Computed values

Crystal & Symmetry & System & Functional & Remark & Density of states N(E) averaged over approximately E_F ± 0.2 eV [states/eV per atom] \\
\hline
Hf2VS6 & R-3, No. 148 & external pressure of 2 GPa & LDA & doubtful & 0.503 \\